Computed values

Calculations on the reaction WF6 → WF5* + F* (dissociative adsorption) on bare alpha-quartz SiO2 (0001) with bridging-oxygen (siloxane) termination (1.44 nm² supercell) with transition-state theory on rev-vdW-DF2//r²SCAN+rVV10 (remark: r2SCAN+rVV10 missed its lab check on barriers; may be largely strain) yield a log10 of the rate constant of crossing the barrier in s⁻¹ (from the adsorbed state, 300 °C) of -11.1 and a log10 of the rate constant of crossing the barrier in s⁻¹ (from the adsorbed state, 400 °C) of -7.8.
With transition-state theory on RPBE//r²SCAN+rVV10, we obtain for the reaction N-H* + N-Ta(NMe2)4* → (N)2Ta(NMe2)3* + HNMe2 (later ligand exchange; following N-H* + Ta(NMe2)5 → N-Ta(NMe2)4* + HNMe2; the grafted Ta is bonded to one NH of the surface) on (0001)-oriented beta-Si3N4 with surface concentrations of 6.0 NH2/nm2 and 6.0 NH/nm2 (1.50 nm² supercell) (remark: r2SCAN+rVV10 missed its lab check on barriers; may be largely strain) a log10 of the rate constant of crossing the barrier in s⁻¹ (100 °C) of -9.3, a log10 of the rate constant of crossing the barrier in s⁻¹ (200 °C) of -4.6, a log10 of the rate constant of crossing the barrier in s⁻¹ (300 °C) of -1.6 and a log10 of the rate constant of crossing the barrier in s⁻¹ (400 °C) of 0.6.